Calculated properties

Calculations on the orthorhombic AgCsCl2(001) surface (d_slab = 8.3 Å) with LDA yield a conduction band minimum below the vacuum level of 3.17 eV. With GGA-PBEsol, we obtain for Pt_Mn^{×} in tetragonal Pd2PtMn (P4/mmm) (vs. pure elements, 32 atoms/cell) a formation enthalpy of 0.95 eV. Calculations on a neutral Cu vacancy in Co4NiCu (R3) (24-atom cell, from the pure elements) with GGA-PBEsol yield a formation enthalpy of 1.61 eV. With r2SCANh, we obtain for Sb substituting for Bi in BaCuBiTe3 (P-1) (1 in 6) a calculated maximum bandgap in the neighbourhood of the Fermi energy of 1.222 eV and a calculated occupied-unoccupied gap of 1.222 eV. Calculations on the orthorhombic NiNb5(100) surface (Cmmm) (d_slab = 9.1 Å) with GGA-PBEsol yield a workfunction of 4.43 eV. With LDA, we obtain for a neutral Sn vacancy (site 1 of 2) in MgSn4Te5 (C2/m) (30-atom cell, from the pure elements) a formation enthalpy of 0.81 eV. With WC, we obtain for Cl substituting for S in a sheet of SrS2O6 (7.14% Cl) a M_tot per cell of 1 Bohr magnetons and a largest single-site spin moment (m_max) of 0.221 Bohr magnetons. With r²SCAN, we obtain for Ti_Sn in stannite-type silver zinc tin sulfide (1 out of 4) a lattice parameter a of 5.478 angstrom, a c lattice constant of 12.07 angstrom, a ⟨d⟩ from the doped site to its 4 NNs of 2.290 angstrom and a change in average atomic volume of -1.240 %.